Computed values

Formula & Symmetry & System & Method & Remark & Transverse orbital magnetoresistance Δρ/ρ (averaged over three axes, with field times mean free path at 100 T nm) [%] & Transverse orbital magnetoresistance Δρ/ρ (averaged over three axes, with field times mean free path at 1000 T nm) [%] & Longitudinal orbital magnetoresistance Δρ/ρ (averaged over three axes, with field times mean free path at 100 T nm) [%] & Longitudinal orbital magnetoresistance Δρ/ρ (averaged over three axes, with field times mean free path at 1000 T nm) [%] \\
\hline
AuCdLa & P-62m & geometry optimized at the r²SCAN level & LAK + Boltzmann transport with a constant mean free path & not checked against measurements & 2.0 & 55 & 0.91 & 17 \\
Bi2Te3-type In$_{2}$Te$_{3}$ & - & geometry optimized at the r²SCAN level & PBEsol + Boltzmann transport with a constant mean free path & not checked against measurements; without dispersion, so weakly bound layers or chains may lie too far apart & 1.2 & 60 & 0.43 & 13 \\
MgOs3B4 & Cmcm & r2SCAN structure, axes a < c < b & LAK + Boltzmann transport with a constant mean free path & not checked against measurements & 0.77 & 36 & 0.26 & 8.3 \\
BRe$_{3}$ & Cmcm & crystal structure from r2SCAN, cell edges a, c, b in order of increasing length & r2SCAN with spin–orbit coupling + Boltzmann transport with a constant mean free path & not checked against measurements & 1.6 & 35 & 0.66 & 14 \\
BaSi$_{2}$Zn$_{2}$ & I4/mmm & geometry optimized at the r²SCAN level & r2SCAN with spin–orbit coupling + Boltzmann transport with a constant mean free path & not checked against measurements & 3.5 & 69 & 2.0 & 25 \\
ILa$_{2}$Ni$_{2}$ & P-6m2 & geometry optimized at the r²SCAN level & LAK + Boltzmann transport with a constant mean free path & not checked against measurements; without dispersion, so weakly bound layers or chains may lie too far apart & 2.3 & 57 & 0.52 & 11 \\
Hf$_{3}$Ni$_{2}$Si$_{3}$ & Cmcm & crystal structure from r²SCAN, cell edges a, b, c in order of increasing length & HSE06 + Boltzmann transport with a constant mean free path & not checked against measurements & 1.2 & 21 & 0.41 & 8.7 \\
PSn & I4mm & geometry optimized at the r²SCAN level & HSE06 + Boltzmann transport with a constant mean free path & not checked against measurements & 0.32 & 13 & 0.068 & 2.8 \\
GeHfTe & P4/nmm & geometry optimized at the r²SCAN level & r2SCAN with spin–orbit coupling + Boltzmann transport with a constant mean free path & not checked against measurements & 3.6 & 99 & 2.8 & 58 \\
CsCl-type CaPd & - & geometry optimized at the r²SCAN level & PBEsol + Boltzmann transport with a constant mean free path & not checked against measurements & 1.1 & 39 & 0.048 & 0.59 \\
antiperovskite BPbSc$_{3}$ & - & geometry optimized at the r²SCAN level & HSE06 + Boltzmann transport with a constant mean free path & not checked against measurements & 9.2 & 190 & 4.5 & 45 \\
Ni3Sn-type CdMg$_{3}$ & - & geometry optimized at the r²SCAN level & HSE06 + Boltzmann transport with a constant mean free path & not checked against measurements & 5.8 & 110 & 2.9 & 38 \\
Hf6NiSb2 & P-62m & r2SCAN structure & r2SCAN with spin–orbit coupling + Boltzmann transport with a constant mean free path & not checked against measurements & 1.0 & 37 & 0.54 & 21 \\
half-Heusler MgPdSb & - & geometry optimized at the r²SCAN level & PBEsol + Boltzmann transport with a constant mean free path & not checked against measurements & 0.80 & 21 & 0.98 & 20 \\
P$_{2}$Zr & Pnma & structure optimized with r2SCAN, axes chosen so that c > a > b & LAK + Boltzmann transport with a constant mean free path & not checked against measurements & 2.5 & 77 & 0.89 & 20 \\
CaPdPb & Pnma & r2SCAN structure, axes b < a < c & r2SCAN with spin–orbit coupling + Boltzmann transport with a constant mean free path & not checked against measurements & 2.6 & 47 & 0.52 & 10 \\